DFT results

According to r2SCAN+rVV10 with HSE06 band edges, Cu in an interstitial position (Cu$_{i}$) in PNF$_2$ (space group #36) (under the most favorable growth conditions for the defect) has a defect formation energy with E$_F$ halfway between the VBM and CBM of 3.07 eV.

According to r2SCAN with HSE06 band edges, O-site F (FO) in In$_7$GeIrO$_8$ (space group #216) (Wyckoff site 16e at 0.6, 0.6, 0.6, growth conditions giving the lowest defect formation energy) has a formation energy E$_f$ of the defect with charge +1 for a Fermi level at the top of the valence band of -0.97 eV, a formation energy E$_f$ of the defect with charge 0 for a Fermi level at the top of the valence band of 0.41 eV and a formation energy E$_f$ of the defect with charge -1 for a Fermi level at the top of the valence band of 2.31 eV.

At the HSE06 hybrid DFT level, a complex of H in an interstitial position and a vacancy on the As sublattice (H$_{i}$–V$_{As}$) in c-BAs (remark: v_As–H_i can rearrange into a lower defect) shows a total magnetisation (charge state +1) of 1 μ_B.

At the r2SCAN with HSE06 band edges level, interstitial H in Cd(HF)(AsF6)2 (space group P21/c) shows a ZPL (h⁺ capture at q = -1) of 4.49 eV, a structural relaxation energy after a defect of charge -1 captures a hole of 1.90 eV, a ⟨ħω⟩ (h⁺ capture, initial q = -1) of 73 meV, a classical barrier for nonradiative hole capture in charge state -1 of 0.88 eV, an emission peak energy for radiative hole capture in charge state -1 of 2.58 eV and a PL FWHM (300 K, hole capture, initial charge -1) of 0.93 eV.